Calculated properties

At the DFT-r2SCAN level, AlP3 (R-3m) shows a formation energy of -0.24 eV atom⁻¹.
At the HSE12s level, a magnesium substitutional on indium in Ag5In (R3m) (1 in 4) (remark: doubtful) shows an electronic DOS in a window of about ±0.4 eV centered on the Fermi energy of 0.244 states/eV per atom.
At the DFT-r2SCAN level, a gallium substitutional on germanium in Ti3Ge (Pm-3n) (1 in 8) shows a substitution energy E_sub of 0.42 eV.
At the DFT-PBEsol level, a nickel substitutional on vanadium in Ta4VN5 (P-6m2) (1 in 4) shows an electronic DOS in a window of about ±0.4 eV centered on the Fermi energy of 0.249 states/eV per atom, a near-E_F spin polarization of 0.75 %, a total spin moment per cell of 0.728 μB and a maximum site-projected spin moment of 0.417 μB.
According to DFT-r2SCAN, a neutral Co-on-Al antisite in HfCo2Al (Fm-3m) (32-atom cell) has an electronic DOS in a window of about ±0.4 eV centered on the Fermi energy of 0.459 states/eV per atom, a near-E_F spin polarization of 34.73 % and a maximum site-projected spin moment of 2.010 μB.
According to DFT-r2SCAN, a neutral gold-on-antimony antisite defect in RbKAuSb (Ama2) (32-atom cell) has a mean radial displacement of the defect's first coordination shell (positive outward) of -0.048 Å and a maximum host-atom displacement of 0.788 Å.
According to r²SCAN+rVV10, a phosphorus substitutional on oxygen (2-fold site) in hexagonal KLiSO4 (1 in 24) (remark: doubtful: it includes the strain energy of another functional's geometry) has a substitution energy E_sub of 6.24 eV.
At the r²SCAN+SOC level, a neutral Sc-on-Al antisite in ScZnGaAl (Pmmm) (32-atom cell) shows an electronic DOS in a window of about ±0.4 eV centered on the Fermi energy of 0.353 states/eV per atom.
At the DFT (LDA) level, a mercury substitutional on aluminum (next to 4 As) in Ga2Al4N3As3 (P3m1) (1 in 12) (remark: doubtful: it includes the strain energy of another functional's geometry) shows a substitution energy E_sub of 1.46 eV.
At the r²SCAN+rVV10 level, MoRhP(010) (Pnma) (3.9 Å film) shows a surface energy per unit area of 2.57 J/m².
According to DFT-HSE06, RbHgF2Br(110) (P21/m) (3.9 Å film) has a theoretical bandgap of 4.48 eV.
According to DFT-PBEsol, Cs4IrSO3 (Cm) has a mean nearest-neighbour distance of O of 1.851 Å and a mean nearest-neighbour distance of S of 2.546 Å.
At the r²SCAN+D3(BJ) level, a vanadium substitutional on titanium in Y2TiInN (P4/mmm) (25% V) shows an electronic DOS in a window of about ±0.4 eV centered on the Fermi energy of 0.430 states/eV per atom, a near-E_F spin polarization of 6.87 %, a total spin moment per cell of 7.689 μB and a maximum site-projected spin moment of 2.024 μB.
According to DFT (LDA), Te substituting for I in CsRbBrI (P4/mmm) (25% Te) has a total spin moment per cell of 1 μB and a maximum site-projected spin moment of 0.341 μB.
At the DFT-HSE06 level, In3AlN3P(010) (Cm) (7.1 Å film) shows an ionization potential of 4.51 eV.
According to DFT-HSE06, ordered Al0.25Ga0.75O (C2) has a cell volume per atom of 13.3 Å³/atom.
According to PET-OMat-S (machine-learned potential), Zr4PtGa (P4/mcc) has a bulk modulus K of 111 GPa.
At the r²SCAN+SOC level, the (10-10) surface of Nb2IrAl3 (P63/mmc) (8.9 Å film) shows a theoretical bandgap of 0.00 eV.
According to TASK, Cu2SnTe3(100) (Imm2) (8.6 Å film) has an electronic DOS in a window of about ±0.2 eV centered on the Fermi energy of 0.529 states/eV per atom.
According to DFT-PBEsol, the (10-10) surface of Cu4Zn3Al2 (P-3m1) (7.2 Å film) (remark: doubtful: the cells may differ in a second way, such as a distortion that only some of them made, so their differences needn't come from the stated change) has a work function φ of 4.43 eV.
According to HSE12s, Mg3S2Se(100) (Immm) (7.4 Å film) (remark: doubtful: it includes the strain energy of another functional's geometry) has a surface energy per unit area of 0.84 J/m².
At the DFT-PBEsol level, an arsenic substitutional on nitrogen (next to 3 Sc and 3 Zr) in Sc3Zr5N8 (R-3m) (1 in 16) shows an electronic DOS in a window of about ±0.4 eV centered on the Fermi energy of 0.274 states/eV per atom.
According to DFT-PBEsol, RaPtBr2Cl4 (C2) (remark: doubtful) has a conduction-band effective mass of 0.44 m_0.
According to PBEsol+D3(BJ), an iodine substitutional on tellurium (site 3 of 3) in MgZn2Te3 (Cc) (1 in 18) (remark: doubtful: it includes the strain energy of another functional's geometry) has a substitution energy E_sub of 0.96 eV.
According to HISS, TeO2(100) (Ima2) (10.4 Å film) (remark: doubtful: the cells may differ in a second way, such as a distortion that only some of them made, so their differences needn't come from the stated change) has a theoretical bandgap of 4.22 eV. Experiment gives bulk TeO2 (α, P41212) an optical gap of 3.75 eV.
At the DFT-HSE06 level, a nitrogen substitutional on oxygen (site 1 of 4) in TiI2O7 (Cmc21) (1 in 28) (remark: doubtful) shows a theoretical maximum bandgap in the neighbourhood of the Fermi energy of 1.439 eV.
At the DFT-r2SCAN level, a neutral As vacancy in PtPd8As2 (P-1) (33-atom cell) shows an electronic DOS in a window of about ±0.4 eV centered on the Fermi energy of 0.717 states/eV per atom.
According to DFT (LDA), TaCo2Ga(110) (Fm-3m) (8.3 Å film) (remark: doubtful) has a total magnetic moment per atom of 0.00 μB/atom.
According to DFT-HSE06, a niobium substitutional on vanadium (6-fold site) in V7Ni6 (R-3m) (1 in 28) has a substitution energy E_sub of 0.63 eV.
At the DFT-PBEsol level, SrSnS2 (Pmn21) shows a conduction-band effective mass of 0.23 m_0.
At the vdW-DF3-opt1 level, Cu substituting for Pt in Y4PtAl3 (Pmm2) (1 in 4) shows a substitution energy E_sub of 2.13 eV.
According to WC, a neutral mercury-on-iodine antisite defect in a sheet of HgGaTeI (36-atom cell) (remark: doubtful) has a work function φ of 4.03 eV.